Simulation summary

antiperovskite Mg3NAs (Pm-3m), at 2.5 GPa by SevenNet-l3i5 (machine-learned potential) => atomic volume 14.8 A^3/atom
orthorhombic PbSr3O4 (#38) by r2SCAN+rVV10 => atomic volume 17.2 A^3/atom
Sn4TeSeS6 (R3m) by PET-OMAD-S (machine-learned potential) => atomic volume 24.4 A^3/atom
rhombohedral W3V2Hf2 (#166) by HSE06 => atomic volume 16.5 A^3/atom
hexagonal GaMo2C (#187) by BLYP => atomic volume 13.8 A^3/atom
tetragonal SnMgBa4 (#123) by HISS => atomic volume 49.4 A^3/atom
WC-type MoC by LDA => atomic volume 10.0 A^3/atom
rhombohedral Cu3Mg3Ge (#166) by r²SCAN => atomic volume 16.4 A^3/atom
rhombohedral InCd2SbO6 (#146) by PET-OMat-S (machine-learned potential) => atomic volume 13.1 A^3/atom
trigonal Li6NCl3 (#164) by HSE06 => atomic volume 14.1 A^3/atom
tetragonal KLi2I3 (#115), pressure: 4 GPa by BEEF-vdW => atomic volume 30.1 A^3/atom
tetragonal CoTeO (#129) by HSE06 (remark: doubtful) => atomic volume 18.8 A^3/atom
monoclinic AlNaSe2 (#15), (001) biaxial strain, ε = -1.6% by PET-OMat-S+D3(BJ) (machine-learned potential) (remark: doubtful: it relaxed to a cell whose proportions differ from the given one's by over 8%) => atomic volume 22.6 A^3/atom
monoclinic Al4AgZnAu4Sr2 (#12), pressure: 2 GPa by WC => atomic volume 20.2 A^3/atom
tetragonal In4RbI5 (#87) by HSE06 => atomic volume 45.2 A^3/atom
orthorhombic Cr2MnMo3V6 (#65), uniaxial strain ε = +2.4% along [010] by HSE06 => atomic volume 13.0 A^3/atom